With DFT (r2SCAN), we obtain for NaRhZrO₄ in Imma, no. 74 a computed band gap of 1.5 eV.

Calculations on a random alloy of GeSe1.25S0.75 in Fdd2 with hybrid DFT (HSE06) yield a computed band gap of 2.7 eV.

With hybrid DFT (HSE06), we obtain for a random alloy of Zn0.75Cu0.25O in P63mc a computed band gap of 1.9 eV.

Calculations on a random substitutional alloy of Sr₄Hf₂.₇₁₄Ti₀.₂₈₆O₁₀ in I4/mmm, no. 139 with hybrid DFT (HSE06) yield a computed band gap of 4.8 eV.